Compound & Space group & Theory & Result \\
\hline
LiInS$_2$ (lithium indium sulfide) & #33 & r2SCAN meta-GGA & lattice dilation term of the bandgap temperature coefficient at 300 K -0.12 meV/K; zero-point lattice expansion (ZPLE) contribution to the band gap ZPR -21 meV; ΔE$_g$(300 K) from thermal expansion (incl. zero-point) -42 meV \\
half-Heusler LiCdAs & - & r2SCAN meta-GGA & slope of E$_g$(T) at T = 300 K -0.25 meV/K; ΔE$_g$(ZPR) -56 meV; band-gap renormalisation ΔE$_g$ at T = 300 K -103 meV; temperature-induced bandgap shift from 0 K to 300 K -47 meV; mean optical dielectric constant 11.60 \\